Simulation summary

NiTi2O2(PO4)2 (P2_1/c, No. 14) by r2SCAN+U → magnetization 0.14 T
Pa6CBr15 (Im-3m, No. 229) by r2SCAN+rVV10 → magnetization 0.052 T
Ti6Cr7 (R-3m) by r²SCAN → magnetization 0.020 T, spin polarization at the Fermi level -2 %
FeSn3 (Cmce, No. 64) by r²SCAN → magnetization 0.29 T, spin polarization at the Fermi level -7 %
Zr3MnRh2 (Cmmm) by r²SCAN → magnetization 0.26 T, spin polarization at the Fermi level -10 %
CaY2Mg9 (R-3m, No. 166) by r²SCAN → magnetization 0.033 T, spin polarization at the Fermi level 15 %
Cs3SrPu2Br9 (P-3m1, No. 164) by r2SCAN+U → magnetization 0.22 T
MnNi2PdN (P4/mmm) by r²SCAN → magnetization 1.03 T, spin polarization at the Fermi level -38 %
Mn2FeSnN (P4/mmm, No. 123) by r²SCAN → magnetization 0.47 T, spin polarization at the Fermi level -11 %
MoICl3 (Cc) by r2SCAN+U+rVV10 → magnetization 0.17 T, spin polarization at the Fermi level 100 %
Gd(SH)2Br (P2_1/m, No. 11) by r2SCAN+rVV10 → magnetization 0.70 T
La3NiSi3 (Imm2) by r²SCAN → magnetization 0.041 T, spin polarization at the Fermi level 21 %